Calculated properties

## Ge4SSe3 (space group Pm, monoclinic), -2% biaxial strain in the (001) plane
rev-vdW-DF2 results
distance from germanium to the furthest atom in its first coordination sphere: 2.605 Å
strain component in the direction normal to (001): 0.667 %

## Pd3NiGe4 (space group Pm), at 5 GPa
DFT-PBEsol results
distance from germanium to the furthest atom in its first coordination sphere: 2.801 Å
relative change in volume ΔV/V_0: -3.084 %